Simulation summary

We ran RPBE//rev-vdW-DF2 on *MoOF4 + *Si → *MoOF3 + *SiF on Mo(110) (remark: the saddle is mainly another motion than the bond's breaking) and found that its barrier height from the separately adsorbed reactants is 0.46 eV.